Computed values

formula, case, theory, electron affinity [eV]
Ga₃Se₂Te, 2D form, TPSS, 3.72